{"formula": "RbBC8", "sg": "P-6", "xc": "r²SCAN+rVV10", "computed bandgap [eV]": 0.43}
{"formula": "Fe2GeO5", "sg": "C2/c", "xc": "HSE06", "computed bandgap [eV]": 3.53}
{"formula": "Au1 Bi1 Cs2", "sg": "Cmcm", "xc": "HSE06", "computed bandgap [eV]": 1.34}
{"formula": "O6 Ti2 V1", "sg": "P42/mnm", "xc": "HSE06", "computed bandgap [eV]": 2.75}
{"formula": "Sc6MnNi", "sg": "P-4", "xc": "r2SCAN", "computed bandgap [eV]": 0.00}
{"formula": "Cr2 O6 Ti1", "sg": "P42/mnm", "xc": "r²SCAN+U", "computed bandgap [eV]": 0.00}
{"formula": "La2 O6 Pd1 Si1", "sg": "P21/c", "xc": "r²SCAN+rVV10", "computed bandgap [eV]": 2.34}
{"formula": "Al1 In1 Ni2 O5", "sg": "P-1", "xc": "r²SCAN+U", "computed bandgap [eV]": 2.55}
{"formula": "I4 Rb1 Tl1", "sg": "Pnna", "case": "start: r²SCAN", "xc": "GW (G0W0 from r²SCAN)", "computed bandgap [eV]": 3.45}
{"formula": "Cd1 Te3 Zn2", "sg": "Cmc21", "xc": "HSE06", "computed bandgap [eV]": 1.93}
{"formula": "Hf1 Mg4 N4", "sg": "Pbam", "xc": "r2SCAN", "computed bandgap [eV]": 2.14}
{"formula": "Al2 H7 Li1", "sg": "C2/c", "xc": "HSE06", "computed bandgap [eV]": 4.27}
{"formula": "C2 Zr7", "sg": "R3m", "xc": "r2SCAN", "computed bandgap [eV]": 0.00}
{"formula": "cubic CdSe", "sg": "F-43m", "expt.": "band gap = 1.7 eV (zincblende, 300 K)", "xc": "DD-r²SCANH with spin-orbit coupling", "computed bandgap [eV]": 1.75}
{"formula": "MoPNSe3", "sg": "C2/m", "xc": "r²SCAN+rVV10", "computed bandgap [eV]": 0.82}
{"formula": "Cu3AsP", "sg": "P-3m1", "xc": "r²SCAN+rVV10", "computed bandgap [eV]": 0.00}
{"formula": "Au1 Bi1 Mg1", "sg": "F-43m", "xc": "r²SCAN+rVV10", "computed bandgap [eV]": 0.00}
{"formula": "B4 Be1 H2 O8", "sg": "P21", "xc": "HSE06", "computed bandgap [eV]": 9.02}
{"formula": "Be4 N4 Si1", "sg": "P63mc", "xc": "HSE06", "computed bandgap [eV]": 3.45}
{"formula": "Al2 La2 O9 Sr1 Ti1", "sg": "I4/mmm", "xc": "HSE06", "computed bandgap [eV]": 4.53}
{"formula": "TaOI2Br", "sg": "C2/m", "xc": "HSE06", "computed bandgap [eV]": 1.97}
{"formula": "B6 P1", "sg": "Cmce", "expt.": "B6 P1 (boron carbide type, R-3m): band gap = 3.3 eV (300 K, indirect, E perpendicular to c, optical absorption)", "xc": "r2SCAN", "computed bandgap [eV]": 2.92}
{"formula": "Ge1 Mn2 O6 W1", "sg": "P-1", "xc": "r²SCAN+U", "computed bandgap [eV]": 1.68}
{"formula": "Ge1 W2", "sg": "Pmma", "xc": "r2SCAN", "computed bandgap [eV]": 0.00}